{"compound": "MgRhSb", "space_group": "No. 216", "system": "(1 1 0) surface, 13.1 Å thick", "method": "HISS", "remark": "doubtful: it includes the strain energy of another functional's geometry", "surface energy σ [J/m2]": 1.02}
{"compound": "Nb2O2F3", "space_group": "C2/c", "system": "(001) surface, 8.1 Å film", "method": "HSE06 hybrid DFT", "remark": "doubtful: it includes the strain energy of another functional's geometry", "surface energy σ [J/m2]": 0.99}
{"compound": "Hf₂GaN", "space_group": "No. 160", "system": "(112̄0) surface, 6.3 Å thick", "method": "HSE06 hybrid DFT", "remark": "doubtful: it includes the strain energy of another functional's geometry", "surface energy σ [J/m2]": 1.98}
{"compound": "Sc₄Pd₂NiZn", "space_group": "No. 166", "system": "(112̄0) surface, 11.5 Å thick", "method": "PET-OMat-S (machine-learned potential)", "surface energy σ [J/m2]": 1.09}
{"compound": "Pd6Au3In2Sb", "space_group": "Immm", "system": "(001) surface, 19.3 Å film", "method": "DFT (PBEsol)", "surface energy σ [J/m2]": 1.34}
{"compound": "In2PAs", "space_group": "P-6m2", "system": "(11-20) surface, 7.7 Å film", "method": "r2SCAN meta-GGA", "surface energy σ [J/m2]": 0.41}
{"compound": "TiAgZnIn", "space_group": "No. 99", "system": "(1 1 0) surface, 6.3 Å thick", "method": "HSE06 hybrid DFT", "remark": "doubtful: it includes the strain energy of another functional's geometry", "surface energy σ [J/m2]": 1.24}
{"compound": "Mo₂Ru₃Ni", "space_group": "No. 156", "system": "(112̄0) surface, 8.1 Å thick", "method": "DFT (PBEsol)", "surface energy σ [J/m2]": 3.02}